Within ωB97M-V/C-PCM//B3LYP-D4, the wet-etch step in which H$_{3}$PO$_{4}$ in water breaks the Si-O bond of the SiO$_{2}$ cluster model SiF$_{3}$-OSiH$_{3}$ (with 3 extra explicit water molecules and 1 M etchant, via an associative route) (remark: this method missed its lab check; the change with temperature is unreliable) is found to have a log10 of the Eyring rate constant per bond (s⁻¹) at 80 °C and 1 M etchant of 2.7 and a log10 of the Eyring rate constant per bond (s⁻¹) at 160 °C and 1 M etchant of 2.6.
Within ωB97M-V/C-PCM//B3LYP-D4, the wet-etch step in which HF in water breaks the Ge-Si bond of the SiGe cluster model Ge(SiH$_{3}$)(OH)$_{2}$-SiH$_{3}$ (with 3 extra explicit water molecules and 1 M etchant, via an associative route) (remark: this method missed its lab check; the change with temperature is unreliable; ωB97M-V's barriers for Ge and SiGe are far above those from measured etch rates) is found to have a log10 of the Eyring rate constant per bond (s⁻¹) at 80 °C and 1 M etchant of -11.4.
Within r2SCAN-D4/SMD//B3LYP-D4, the aqueous cleavage of the Si-O bond of Si(OH)-O at a corner of the cube Si8O12, whose other corners bear H (a cluster model of SiO2) by HF with H3O⁺ (3 extra explicit H2O, [preassociated etchant] = 1 M, associative mechanism) (remark: this method missed its lab check; the change with temperature is unreliable) is found to have a log10 of the per-bond transition state theory rate in s⁻¹ at 80 °C with 1 M preformed etchant complex of -1.4.
Within PBE0-D3(BJ)/SMD//B3LYP-D4, the Si–O bond-breaking reaction of the H$_{2}$F$_{3}$⁻ anion with the silylated oxide or low-κ film model cluster Si(CH$_{3}$)$_{3}$-OSi(OH)$_{3}$ in water (3 extra explicit H2O, [etchant] = 1 M, direct route, no adduct) (remark: this method missed its lab check; the change with temperature is unreliable) is found to have a log10 of the Eyring rate constant per bond (s⁻¹) at 80 °C and 1 M etchant of -1.8.
B-O bond cleavage in B(OH)$_{2}$-OSi(OH)$_{3}$ (a borosilicate glass cluster model) by HF with H$_{3}$O⁺ in aqueous solution (3 extra explicit H2O, [preassociated etchant] = 1 M, associative mechanism) was studied in DLPNO-CCSD(T)/CBS//B3LYP-D4 plus ωB97M-V/SMD solvation (remark: this method missed its lab check; the change with temperature is unreliable), where its log10 of the per-bond transition state theory rate in s⁻¹ at 80 °C with 1 M preformed etchant complex equals 3.3.
the aqueous cleavage of the Si-C bond of Si(OH)3-CH2SiH3 (a cluster model of SiC or SiCO) by H3PO4 (3 further explicit waters, etchant at 1 mol/L, dissociative path) was studied in PBE0-D3(BJ)/SMD//B3LYP-D4 (remark: this method missed its lab check; the change with temperature is unreliable), where its log10 of the Eyring rate constant per bond (s⁻¹) at 80 °C and 1 M etchant equals -9.0 and its log10 of the Eyring rate constant per bond (s⁻¹) at 160 °C and 1 M etchant equals -6.9.
Within ωB97M-V/C-PCM//B3LYP-D4, the aqueous cleavage of the Ge-O bond of Ge(OH)3-OH by HF with H3O⁺ (3 further explicit waters, etchant at 1 mol/L, its parts already together, associative path) (remark: this method missed its lab check; the change with temperature is unreliable) is found to have a log10 of the per-bond transition state theory rate in s⁻¹ at 80 °C with 1 M preformed etchant complex of 4.9.
Within LC-ωPBE-D3(BJ)/SMD//B3LYP-D4, HF$_{2}$⁻-mediated Ge–Ge scission of Ge(GeH$_{3}$)(SiH$_{3}$)(OH)-GeH$_{3}$ (a cluster representing SiGe) in aqueous medium (3 extra explicit H2O, [etchant] = 1 M, direct route, no adduct) (remark: this method missed its lab check; the change with temperature is unreliable; ωB97M-V's barriers for Ge and SiGe are far above those from measured etch rates) is found to have a log10 of the Eyring rate constant per bond (s⁻¹) at 80 °C and 1 M etchant of -12.8.
Ge-Si bond oxidation in an aqueous medium with HO$_{2}$⁻ as the oxidant (SiGe represented by a GeH(GeH$_{3}$)(SiH$_{3}$)-SiH$_{3}$ cluster) (3 extra explicit H2O, [etchant] = 1 M, multistep oxidation pathway) was studied in r2SCAN-D4/SMD//B3LYP-D4 (remark: this method missed its lab check; the change with temperature is unreliable; ωB97M-V's barriers for Ge and SiGe are far above those from measured etch rates), where its log10 of the Eyring rate constant per bond (s⁻¹) at 80 °C and 1 M etchant equals 6.3.
the aqueous cleavage of the P-O bond of PO(OH)2-OSi(OH)3 (a cluster model of phosphosilicate glass) by HF with H3O⁺ (3 extra explicit H2O, [preassociated etchant] = 1 M, associative mechanism) was studied in LC-ωPBE-D3(BJ)/SMD//B3LYP-D4 (remark: this method missed its lab check; the change with temperature is unreliable), where its log10 of the per-bond transition state theory rate in s⁻¹ at 80 °C with 1 M preformed etchant complex equals -3.8.
the aqueous oxidation of the Ge-Si bond of Ge(SiH3)(OH)2-SiH3 (a cluster model of SiGe) by HO2⁻ (no further explicit waters, etchant at 1 mol/L, multistep oxidation) was studied in ωB97M-V/C-PCM//B3LYP-D4 (remark: this method missed its lab check; the change with temperature is unreliable; with so few waters the separated reactants lie too high, so the etchant seems too reactive; ωB97M-V's barriers for Ge and SiGe are far above those from measured etch rates), where its log10 of the Eyring rate constant per bond (s⁻¹) at 80 °C and 1 M etchant equals 6.8.
Within ωB97M-V/C-PCM//B3LYP-D4, the aqueous cleavage of the Sn-O bond of Sn(OH)3-OSn(OH)3 (a cluster model of SnO2) by HF2⁻ (3 further explicit waters, etchant at 1 mol/L, a path on which the metal first binds the new group) (remark: this method missed its lab check; the change with temperature is unreliable; the metal has fewer neighbors than in many solids, so may react far more easily than its film; the metal may hold too few waters; ωB97M-V's barriers on metals are below measured ones; forms with a further bridge, which can be much lower, were left out) is found to have a log10 of the Eyring rate constant per bond (s⁻¹) at 80 °C and 1 M etchant of 4.9.
acid hydrolysis of the In–N bond in the InN cluster model In(OH)$_{2}$(H$_{2}$O)-NHIn(OH)$_{2}$(H$_{2}$O) by aqueous H$_{3}$O⁺ (hydrolytic pathway, 1 M etchant, 3 added explicit waters) was studied in ωB97M-V/C-PCM//B3LYP-D4 (remark: this method missed its lab check; the change with temperature is unreliable; the metal has fewer neighbors than in many solids, so may react far more easily than its film; the metal may hold too few waters; ωB97M-V's barriers on metals are below measured ones; forms with a further bridge, which can be much lower, were left out), where its log10 of the Eyring rate constant per bond (s⁻¹) at 80 °C and 1 M etchant equals 0.2 and its log10 of the Eyring rate constant per bond (s⁻¹) at 160 °C and 1 M etchant equals 2.4.
the aqueous-phase peracetic acid oxidation of the Ge-Si bond in a Ge(SiH$_{3}$)F$_{2}$-SiH$_{3}$ cluster representing SiGe (3 extra explicit H2O, [etchant] = 1 M, multistep oxidation pathway) was studied in PBE0-D3(BJ)/SMD//B3LYP-D4 (remark: this method missed its lab check; the change with temperature is unreliable; ωB97M-V's barriers for Ge and SiGe are far above those from measured etch rates), where its log10 of the Eyring rate constant per bond (s⁻¹) at 80 °C and 1 M etchant equals 1.5.
Within ωB97M-V/C-PCM//B3LYP-D4, the aqueous-phase attack of the OH⁻ ion that cleaves the Si–N bond of Si(NH$_{2}$)$_{2}$F-NHSiH$_{3}$ (a cluster representing silicon nitride) (with 3 extra explicit water molecules and 1 M etchant, via an associative route) (remark: this method missed its lab check; the change with temperature is unreliable; ωB97M-V's Si-N barriers are far below those from measured etch rates) is found to have a log10 of the Eyring rate constant per bond (s⁻¹) at 80 °C and 1 M etchant of 3.8.
the aqueous cleavage of the Si-O bond of SiF3-OSO2OH (a cluster model of SiO2 in sulfuric acid) by OH⁻ (with 3 extra explicit water molecules and 1 M etchant, via an associative route) was studied in LC-ωPBE-D3(BJ)/SMD//B3LYP-D4 (remark: this method missed its lab check; the change with temperature is unreliable), where its log10 of the Eyring rate constant per bond (s⁻¹) at 80 °C and 1 M etchant equals 9.2.